First-principles data

| Crystal | Case | Functional | Remark | Minimum log10 ratio of the uptake rate on Cu(111) to that on AlN at 150 °C | Minimum log10 ratio of the uptake rate on Cu(111) to that on AlN at 250 °C | Minimum log10 ratio of the uptake rate on Cu(111) to that on AlN at 350 °C | Upper estimate of log10 of the uptake rate on Cu(111) relative to AlN at 150 °C | Upper estimate of log10 of the uptake rate on Cu(111) relative to AlN at 250 °C | Upper estimate of log10 of the uptake rate on Cu(111) relative to AlN at 350 °C |
|---|---|---|---|---|---|---|---|---|---|
| bare Cu(111) versus AlN(0001), with NH₂ on three in four of the top Al atoms and NH₃ on the rest | initial uptake of HfCl4 after the inhibitor butylphosphonic acid (100 Pa; a full layer wherever it stays), under 10 Pa of precursor | transition-state theory on r2SCAN+rVV10 (no better than guessing on published processes) | this method missed its lab check on sticking probabilities; first steps on ideal surfaces, not a film's selectivity; the limits are for a further step that takes 1 s or no time; this approach missed its lab check on selectivity; uptake on Cu(111) is rough | -15.8 | -16.0 | -15.9 | -8.9 | -7.9 | -7.0 |